otherwise H-covered Si(110), band of the bend of SiH bonded to Ge and two Si (2 modes per cell) at the reacting site before the step SiH2Cl2(g) → SiH2Cl* + Cl* (at two bonded surface atoms (bare Ge and bare Ge)), 1.3 nm² cell; rev-vdW-DF2; harmonic wavenumber (intensity-weighted mean) 590 cm-1
m-HfO₂, P dopant on a Hf site, charge +1, C1 symmetry, local vibrational mode: the 3rd highest of 4, mainly a stretch of O-P; PBEsol at r2SCAN's lattice (remark: its lab check passed, but had no case like this); harmonic wavenumber 924 cm-1
(0001) face of beta-Si₃N₄ carrying 6.0 NH₂ sites and 6.0 NH sites per nm², gain peak (mostly the N-H stretch of hydrogen-bonded NH bonded to two Si) in the infrared difference spectrum (after less before, reacting groups only, field normal to the surface, 20 cm-1 line width) of the step N-H* + SiMe2(NMe2)2 → N-SiMe(NMe2)2* + CH4, A_cell = 1.5 nm²; r2SCAN+rVV10 (remark: such values missed their lab check in r2SCAN+rVV10; the product may have lower forms); harmonic wavenumber 3344 cm-1
alpha-cristobalite SiO₂ (101) surface carrying 4.9 × 10¹⁴ NH₂/cm², band of the rock of CH3 bonded to C (mixed with the rock of CH2 bonded to C and N; the 4th highest in wavenumber of 4 such; 2 modes per cell) at the reacting site after the step N-H* + Hf(NEtMe)4 → N-Hf(NEtMe)3* + HNEtMe, A_cell = 1.6 nm²; r2SCAN+rVV10 (remark: such values missed their lab check in r2SCAN+rVV10; one of several forms of this termination; the product may have lower forms); harmonic wavenumber (intensity-weighted mean) 793 cm-1; harmonic wavenumber with D in place of H 585 cm-1
4H-SiC(0001), with one OH on each top Si atom, gain peak (mostly the antisymmetric C-H stretch of CH3 bonded to Si) in the infrared difference spectrum (after less before, reacting groups only, field normal to the surface, 20 cm-1 line width) of the step O-H* + SiMe3(NMe2) → O-SiMe3* + HNMe2, 1.0 nm² cell; r2SCAN+rVV10 (remark: an idealized termination; the product may have lower forms); harmonic wavenumber 3090 cm-1